Q: What does GGA-PBEsol give for HgMgBi (space group P4/nmm)?
A: The atomic volume is 25.1 A^3/atom.